| Formula | Space group | Functional | Remark | Magnetic moment per atom [Bohr magnetons per atom] |
|---|---|---|---|---|
| InIrMg | Pmmm | r2SCAN | - | 0.00 |
| MgPb₂Ba₃O₈ | Pm | r2SCAN | - | 0.00 |
| cubic zirconium monoboride | - | r2SCAN | - | 0.00 |
| Cs2Au3Sn | Pmma | r2SCAN | - | 0.00 |
| Mn3Ni12Sb | P4/mmm | r2SCAN | - | 1.09 |
| La₄S₂I₃ | P3̄m1 | r2SCAN+rVV10 | - | 0.00 |
| InRhSc₂ | P4/mmm | r2SCAN | - | 0.00 |
| NbZr₃Se₈ | R3̄m | r2SCAN | the magnetic order is undecided | 0.00 |
| hexagonal FeInO3 | P63/mmc | r2SCAN+U | - | 0.00 |
| Ba2PrSbO6 | R-3 | r2SCAN | 4f moments left out | 0.00 |
| thortveitite-type indium pyrosilicate | - | r2SCANh | - | 0.00 |
| ZnTb₄Se₃ | I4/mmm | r2SCAN | 4f moments left out | 0.00 |